Calculated properties

[r²SCAN0] B5PAs3Sb [R3m, No. 160]: theoretical direct band gap = 3.202 eV
[DFT (PBEsol)] AlIn3Ga2As2P4 [C2, No. 5]: average volume per atom = 23.5 Å3/atom
[DFT (PBEsol)] tin silicide (Sn5Si7) [P3m1, No. 156]: elastic tensor component C44 = 31.86 GPa, Poisson's ratio (Hill) = 0.275, Vickers hardness HV from an empirical formula = 5.004 GPa, isotropic aggregate VP = 5.002 km s⁻¹, shear sound speed (polycrystalline) = 2.786 km s⁻¹, Debye temperature from elastic wave velocities = 313.4 K
[PBEsol+SOC] Fe2CoPtNi2 [P4mm], -2.4% biaxial strain in the (110) plane, other dimensions held: magnetic moment per atom = 1.41 μB per atom
[vdW-DF2] intermetallic Rh5Pt [P4/mmm, No. 123]: average volume per atom = 15.7 Å3/atom
[DFT (r2SCAN)] NaLiCoSnO4 [P2/m, No. 10]: theoretical band gap = 1.15 eV
[r²SCAN0+SOC] Ga2AlBP4 [R3m, No. 160], lattice fixed to that of Ga2AlBAs4: theoretical band gap = 2.18 eV
[DFT (r2SCAN)] Cu2SnS3 [Imm2] (remark: without LO-TO splitting): top zone-centre optical mode = 350 cm^-1
[PET-OMat-S (machine-learned potential)] cadmium zinc sulfide (Cd6ZnS7) [R3m, No. 160]: Hill shear modulus = 18.54 GPa, aggregate Young's modulus Y (VRH) = 49.97 GPa, elastic tensor component C11 = 83.46 GPa, elastic tensor component C12 = 40.84 GPa, elastic tensor component C13 = 37.51 GPa, elastic tensor component C33 = 93.61 GPa
[PET-OMat-S (machine-learned potential)] intermetallic HgNi [Pm-3m, No. 221] (remark: without LO-TO splitting): top zone-centre optical mode = 170 cm^-1
[hybrid DFT (HSE06)] CdFe2SiP [I4mm, No. 107]: lowest ω_opt(Γ) (< 0 if imaginary) = 117.7 cm^-1
[DFT (r2SCAN)] copper titanium arsenide (Cu2TiAs2) [P-3m1, No. 164]: near-Fermi-level density of states (DOS, window half-width ≈ 0.2 eV) = 0.232 states/eV per atom